Simulation summary

DFT (r2SCAN) predicts that orthorhombic Ca5Mg2Zn intermetallic in Pbam, orthorhombic has a mean atoms-in-molecules (AIM) charge on Ca of 1.16 e, a mean atoms-in-molecules (AIM) charge on Mg of -1.78 e and a mean atoms-in-molecules (AIM) charge on Zn of -2.24 e. DFT (r2SCAN) predicts that tetragonal barium tungstate has a number of 5p electrons per barium atom in filled states of 6.0, an occupied Ba 5p band center relative to the valence band maximum of -9.60 eV, a number of 5d electrons per tungsten atom in filled states of 3.2, an occupied W 5d band center relative to the valence band maximum of -3.20 eV, a number of 2p electrons per oxygen atom in filled states of 4.9 and an occupied O 2p band center relative to the valence band maximum of -1.66 eV. DFT (r2SCAN) gives orthorhombic MnRuAl12 intermetallic in Amm2, orthorhombic a shortest Mn–Al bond length of 2.44 Å and a shortest Ru–Al bond length of 2.48 Å. DFT (r2SCAN) gives orthorhombic nickel gallium germanide Ni4GaGe3 in Pmc21, orthorhombic an interband ε_2 at 0.5 eV of 47, an interband ε_2 at 0.75 eV of 41, an interband ε_2 at 1 eV of 38, an interband ε_2 at 1.25 eV of 27, an interband ε_2 at 1.5 eV of 21 and an interband ε_2 at 2 eV of 17. hybrid DFT (HSE06) predicts that monoclinic Co3O16P4 in P21/c, monoclinic has a calculated E_g^dir of 0.90 eV. DFT (r2SCAN) gives Co4AlGe in Pmc21 a magnetisation μ_0M of 0.79 T and an electron spin polarisation at ε_F of -35 %. DFT (r2SCAN) predicts that hexagonal titanium vanadium indium carbide TiVInC in P-6m2, hexagonal has a Re(ε) at 633 nm of 6.6 and an ε″(633 nm) of 18. DFT (r2SCAN) predicts that monoclinic Y2Ag2Zn3 intermetallic in C2/m, monoclinic has a bare Drude plasma energy of 3.89 eV, a minimum principal-axis bare plasma energy ħω_p,min of 3.28 eV, a lowest plasmon frequency of 11.87 eV, a −ε_1/ε_2 at 633 nm of 0.85, a solar absorptance of an opaque sample of 33 % and a daylight transmission at 10 nm thickness of 36 %. r²SCAN shifted to the HSE06 gap + spin-orbit coupling gives cubic rubidium magnesium uranium oxide Rb4MgU3O12 in Im-3m, cubic an E_onset (direct absorption, α = 10/μm) of 4.12 eV, a coefficient of direct absorption for 589 nm light of 0.00 per μm and a η_max of an ideal 0.5 μm thick solar cell (direct transitions only) of 1.3 %. DFT (r2SCAN) gives rhombohedral Pr2Zn17 intermetallic in R-3m, rhombohedral a shear modulus of 62.3 GPa, a Young's modulus E of 152 GPa, a transverse contraction ratio of 0.22, a volumetric mass density of 7.61 g/cc, a hydrostatic bulk modulus of 90.7 GPa and a Ranganathan–Ostoja-Starzewski anisotropy index of 0.03. DFT (r2SCAN) predicts that cubic CaMgZnGa intermetallic in F-43m, cubic has a mean atoms-in-molecules (AIM) charge on Ca of 1.26 e, a mean atoms-in-molecules (AIM) charge on Mg of 1.47 e, a mean atoms-in-molecules (AIM) charge on Zn of -1.11 e and a mean atoms-in-molecules (AIM) charge on Ga of -1.62 e. DFT (r2SCAN) predicts that orthorhombic sodium tantalate in Pnma, orthorhombic has a bulk modulus K of 134 GPa. DFT (r2SCAN) predicts that Ca2Rh3P2 in C2/m has an interband ε_2 at 0.5 eV of 50, an interband ε_2 at 0.75 eV of 47, an interband ε_2 at 1 eV of 29, an interband ε_2 at 1.25 eV of 22, an interband ε_2 at 1.5 eV of 17 and an interband ε_2 at 2 eV of 13. DFT (r2SCAN) gives Cs3GdF6 in I4/m a conduction-band effective mass parallel to the ab plane of 0.50 m_0 and a m_e* along c of 0.60 m_0. DFT (r2SCAN) predicts that Na2Cr2USe6 in C2/m has a magnetic moment of 0.73 μB per atom. DFT (r2SCAN) predicts that tetragonal Ir3Pt intermetallic in P4/mmm, tetragonal has a worst-axis ρ_0λ of 6.37 ×10⁻¹⁶ Ω m².